Computed values

At the DFT-r2SCAN level, Y2Si(PO4)2(P2O7) [P2_12_12] shows a highest polar LO phonon frequency of 1319 1/cm. At the r2SCAN and r2SCAN+rVV10 level, BaMg5Bi4 [P-3m1] shows a highest polar LO phonon frequency of 242 1/cm. According to DFT-r2SCAN, Y3NbO7 [P-1] has a highest polar LO phonon frequency of 752 1/cm. At the DFT-r2SCAN level, YCuO3 [Pnma] shows a highest polar LO phonon frequency of 667 1/cm.